Calculated properties

PtNi<sub>3</sub>SiGe<sub>3</sub> [Pm] (uniaxial [001] strain of -1.6%) was studied in DFT (PBE), where its electronic DOS in a window of about ±0.2 eV centered on the Fermi energy equals 0.316 states/eV per atom, its E<sub>strained</sub> − E<sub>unstrained</sub> equals 1.535 meV per atom and its longitudinal stress in uniaxial tension (+) or compression (−) equals -2.101 GPa.

Within DFT (PBEsol), SnReS<sub>2</sub>Te<sub>2</sub> [P3m1] is found to have an electronic DOS in a window of about ±0.2 eV centered on the Fermi energy of 0.695 states/eV per atom.

Sr<sub>2</sub>CdFeO<sub>4</sub> [I4/mmm] ((100) in-plane biaxial strain of -2.4%) was studied in BLYP, where its electronic DOS in a window of about ±0.2 eV centered on the Fermi energy equals 0.508 states/eV per atom, its spin polarisation near the Fermi level equals -71.15 % and its maximum local spin moment equals 2.440 μB.

rock-salt zirconium(II) oxide [Fm-3m] was studied in WC (remark: doubtful), where its electronic DOS in a window of about ±0.2 eV centered on the Fermi energy equals 0.439 states/eV per atom.

C15 ZrZn<sub>2</sub> (at p = 5 GPa) was studied in DFT (PBE), where its electronic DOS in a window of about ±0.2 eV centered on the Fermi energy equals 1.238 states/eV per atom.

cadmium(II) selenide [Fm-3m] was studied in DFT (PBE) (remark: doubtful), where its electronic DOS in a window of about ±0.2 eV centered on the Fermi energy equals 0.182 states/eV per atom.

Within DFT (PBEsol), copper [Fd-3m] is found to have an electronic DOS in a window of about ±0.2 eV centered on the Fermi energy of 0.337 states/eV per atom.

Within DFT (PBE), a sheet of V<sub>2</sub>S<sub>2</sub>SeTe is found to have an electronic DOS in a window of about ±0.2 eV centered on the Fermi energy of 0.434 states/eV per atom, a spin polarisation near the Fermi level of -40.47 % and a maximum local spin moment of 0.826 μB.

CrIr3 [Pm-3m] was studied in revPBE, where its electronic DOS in a window of about ±0.2 eV centered on the Fermi energy equals 0.727 states/eV per atom, its mean Fermi velocity ⟨v<sub>F</sub>⟩ equals 5.482 10⁵ m/s, its spin polarisation near the Fermi level equals 41.99 % and its maximum local spin moment equals 1.784 μB.

face-centered cubic palladium (at p = 1.5 GPa) was studied in DFT (PBE), where its electronic DOS in a window of about ±0.2 eV centered on the Fermi energy equals 2.238 states/eV per atom and its mean Fermi velocity ⟨v<sub>F</sub>⟩ equals 2.840 10⁵ m/s.

Ca<sub>2</sub>Mg<sub>2</sub>HfScGe<sub>4</sub> [Amm2] (+1.6% biaxial strain in (001), no Poisson relaxation) was studied in DFT (PBE), where its electronic DOS in a window of about ±0.2 eV centered on the Fermi energy equals 0.347 states/eV per atom.

hcp lutecium was studied in DFT (PBEsol), where its electronic DOS in a window of about ±0.2 eV centered on the Fermi energy equals 1.609 states/eV per atom and its mean Fermi velocity ⟨v<sub>F</sub>⟩ equals 3.296 10⁵ m/s.

CoPt<sub>3</sub>GeSi<sub>3</sub> [Pm] ((010) in-plane biaxial strain of -1%) was studied in vdW-DF-cx, where its electronic DOS in a window of about ±0.2 eV centered on the Fermi energy equals 0.281 states/eV per atom, its E<sub>strained</sub> − E<sub>unstrained</sub> equals 2.133 meV per atom and its avg. in-plane stress (+ = tension) equals -2.222 GPa.

Mn<sub>2</sub>Sb<sub>2</sub>O<sub>5</sub> [P-3m1] was studied in DFT-LDA (remark: doubtful), where its electronic DOS in a window of about ±0.2 eV centered on the Fermi energy equals 0.224 states/eV per atom and its spin polarisation near the Fermi level equals 35.44 %.

A sheet of TaMoS<sub>4</sub> was studied in DFT (PBE), where its electronic DOS in a window of about ±0.2 eV centered on the Fermi energy equals 0.435 states/eV per atom.

Hf5CN4 [R-3m] (-0.75% uniaxial strain along [1-100]) was studied in DFT (PBE), where its electronic DOS in a window of about ±0.2 eV centered on the Fermi energy equals 0.303 states/eV per atom, its E<sub>strained</sub> − E<sub>unstrained</sub> equals 0.798 meV per atom and its longitudinal stress in uniaxial tension (+) or compression (−) equals -2.824 GPa.